Computed values

PBEsol+DMFT gives Bi(Pt) in half-Heusler TiPtGe (F4̄3m, cubic) (25% Bi) a maximum long-time d-shell magnetic moment in the paramagnetic phase of 0.418 Bohr magnetons and a largest instantaneous d-electron local moment of 1.625 Bohr magnetons.
PBEsol+DMFT predicts that Ni(V) in zircon-type LuVO₄ (1 in 6) has a maximum long-time d-shell magnetic moment in the paramagnetic phase of 0.651 Bohr magnetons and a largest instantaneous d-electron local moment of 1.399 Bohr magnetons.
PBEsol+DMFT predicts that Ag(Au) in Au1 Mn2 S4 (Fd3̄m, cubic) (1 in 4) has a maximum long-time d-shell magnetic moment in the paramagnetic phase of 2.684 Bohr magnetons and a largest instantaneous d-electron local moment of 3.018 Bohr magnetons.
PBEsol+DMFT predicts that a (001)-oriented surface of C3 Cr2 Hf2 (C2/m, monoclinic) (14.5 Å film) has a maximum long-time d-shell magnetic moment in the paramagnetic phase of 1.213 Bohr magnetons and a largest instantaneous d-electron local moment of 2.213 Bohr magnetons.
PBEsol+DMFT predicts that Mn1 Ni2 Zn1 (P4/mmm, tetragonal) has a maximum long-time d-shell magnetic moment in the paramagnetic phase of 3.566 Bohr magnetons and a largest instantaneous d-electron local moment of 3.699 Bohr magnetons.
PBEsol+DMFT gives Hg(Ga) in Al3 Ga2 Ni1 Sc3 (P31m, trigonal) (1 in 6) a maximum long-time d-shell magnetic moment in the paramagnetic phase of 0.000 Bohr magnetons and a largest instantaneous d-electron local moment of 0.989 Bohr magnetons.
PBEsol+DMFT predicts that RuBC (Amm2) has a maximum long-time d-shell magnetic moment in the paramagnetic phase of 0.251 Bohr magnetons, a largest instantaneous d-electron local moment of 1.633 Bohr magnetons and a m*/m_band of 1.270.
PBEsol+DMFT predicts that a (110)-oriented surface of ordered Hf₀.₅Ti₀.₅Ag (P4mm, tetragonal) (4.7 Å film) has a maximum long-time d-shell magnetic moment in the paramagnetic phase of 0.647 Bohr magnetons, a largest instantaneous d-electron local moment of 1.767 Bohr magnetons and a m*/m_band of 1.453.
PBEsol+DMFT predicts that Cu2Cr3TaS8 (P2/m) (remark: not the ground state) has a maximum long-time d-shell magnetic moment in the paramagnetic phase of 2.921 Bohr magnetons and a largest instantaneous d-electron local moment of 3.189 Bohr magnetons.
PBEsol+DMFT predicts that a (101̄0)-oriented surface of As1 Ga2 Ti6 (P6̄2m, hexagonal) (18.1 Å film) has a maximum long-time d-shell magnetic moment in the paramagnetic phase of 0.616 Bohr magnetons, a largest instantaneous d-electron local moment of 1.757 Bohr magnetons and a m*/m_band of 1.318.
PBEsol+DMFT gives Al1 Fe1 Mn1 W1 (F4̄3m, cubic) a maximum long-time d-shell magnetic moment in the paramagnetic phase of 0.108 Bohr magnetons, a largest instantaneous d-electron local moment of 1.770 Bohr magnetons and a m*/m_band of 1.215.
PBEsol+DMFT gives Fe(Ru) (next to 4 Mo, 4 Ni and 4 Ru) in Mo1 Ni3 Ru4 (Pmm2, orthorhombic) (1 in 16) a maximum long-time d-shell magnetic moment in the paramagnetic phase of 0.953 Bohr magnetons and a largest instantaneous d-electron local moment of 2.035 Bohr magnetons.